DFT results

1. hydroxyl-terminated hexagonal La₂O₃(0001) with a surface OH density of 10.0 nm⁻², Al atom (in C2H6Al; bonded to 2 C, and to 2 O of the surface) of the adsorbed product of the step O-H* + AlMe3 → O-AlMe2* + CH4, 0.83 nm⁻² coverage: r²SCAN ΔSCF on r²SCAN+rVV10 geometries (remark: its lab check passed, but had no case like this; one of several forms of this termination; the surface is metastable, as it has a lower form; its calibration, in a metal, may not carry over; the product may have lower forms; a little less sure, as it converged slowly) Al 2p3/2 binding energy (referenced to the vacuum level of the adsorbate-free surface, calibrated to one measured line) 76.24 eV
2. pristine AlN(101̄0), surface Al atom (bonded to 3 N, and to O of the adsorbate; 0.1 Å above the adsorbate-free surface's top heavy atom) beside intact adsorbed hexafluoroacetylacetone (enol), 1.08 nm⁻² coverage: HSE06 ΔSCF on r²SCAN+rVV10 geometries (remark: its lab check passed, but had no case like this; its calibration, in a metal, may not carry over; at best metastable, as a reacted form is lower) Al 2p3/2 binding energy (referenced to the vacuum level of the adsorbate-free surface, calibrated to one measured line) 78.49 eV
3. hydroxyl-covered (0001) face of alpha-Al₂O₃ bearing 15.3 bridged OH groups per square nanometre, Al atom (bonded to 3 O and Al of the surface) of the adsorbed product of the step O-H* + (O)2AlEt* → (O)3Al* + C2H6 (earlier: AlEt3 monomer binds at O-H and loses Et as C2H6, then the grafted group loses Et as C2H6 to another O-H), 0.73 nm⁻² coverage: r²SCAN ΔSCF on r²SCAN+rVV10 geometries (remark: its lab check passed, but had no case like this; its calibration, in a metal, may not carry over; the product may have lower forms) Al 2p3/2 binding energy (referenced to the vacuum level of the adsorbate-free surface, calibrated to one measured line) 77.43 eV